Calculated properties

At the RPBE//rev-vdW-DF2 level, the reaction CCHC(C)CHO* + O* → CCHC(C)CO* + OH* on Ru(10-11) shows a barrier height from the separately adsorbed reactants of 1.76 eV.